Simulation summary

Calculations on the (001) surface plane of α-CsReO4 (d_slab = 7.3 Å) with SevenNet-0 (machine-learned potential) yield a specific surface energy of 0.1 J m-2.
Calculations on the (010) surface of InGaAlP3 (space group Cc) (11.9 Å film) with WC (remark: doubtful: it includes the strain energy of another functional's geometry) yield a specific surface energy of 0.9 J m-2.
With DFT-HSE06, we obtain for the (010) surface of Zr2TiC2 (space group C2/m) (7.0 Å film) (remark: doubtful: it includes the strain energy of another functional's geometry) a specific surface energy of 1.7 J m-2.
Calculations on the (001) surface plane of Hf2ZnC (space group Cmcm) (d_slab = 4.5 Å) with r2SCAN+SOC (remark: doubtful: it includes the strain energy of another functional's geometry) yield a specific surface energy of 1.8 J m-2.
With DFT-PBEsol, we obtain for the (001) surface plane of MoPd12 (space group Im-3) (d_slab = 3.7 Å) a specific surface energy of 2.1 J m-2.
Calculations on the (10-10) surface of Cr2Al (space group P-3m1) (14.1 Å film) with WC (remark: doubtful: it includes the strain energy of another functional's geometry) yield a specific surface energy of 3.5 J m-2.
With DFT-HSE06, we obtain for the (010) surface plane of BaC2 (space group C2/c) (d_slab = 4.7 Å) a specific surface energy of 0.6 J m-2.
With SevenNet-l3i5 (machine-learned potential), we obtain for the (0001) surface of Ta4Mo3 (space group R-3m) (13.1 Å film) a specific surface energy of 2.6 J m-2.
Calculations on the (010) surface plane of ScSeS (space group P-1) (d_slab = 9.6 Å) with DFT-PBEsol yield a specific surface energy of 0.3 J m-2.
With DFT-HSE06, we obtain for the (100) surface of Y4SiSe3 (space group I4/mmm) (8.6 Å film) (remark: doubtful: it includes the strain energy of another functional's geometry) a specific surface energy of 0.6 J m-2.
Calculations on the (110) surface plane of zinc-blende ZnTe (d_slab = 12.8 Å) with DFT-PBEsol yield a specific surface energy of 0.3 J m-2. As measured, the (110) surface of ZnTe (F-43m) has a surface energy of 0.56 J/m² ((110) face, fracture energy, fracture experiments).
Calculations on the (110) surface of Sr2MgAu (space group P4/mmm) (10.8 Å film) with DFT-r2SCAN yield a specific surface energy of 0.5 J m-2.
Calculations on the (110) surface of BeZnS2 (space group Pmn21) (9.7 Å film) with DFT-PBEsol yield a specific surface energy of 1.2 J m-2.
With DFT-PBEsol, we obtain for the (010) surface plane of Ti3MoSi4 (space group Cmc21) (d_slab = 9.9 Å) a specific surface energy of 2.6 J m-2.
Calculations on the (110) surface plane of La2InGa (space group Fm-3m) (d_slab = 13.5 Å) with PET-OMat-S (machine-learned potential) yield a specific surface energy of 0.7 J m-2.
With MACE-MPA-0 (machine-learned potential), we obtain for the (001) surface plane of Ti2Fe3Pt4 (space group C2/m) (d_slab = 15.3 Å) a specific surface energy of 2.3 J m-2.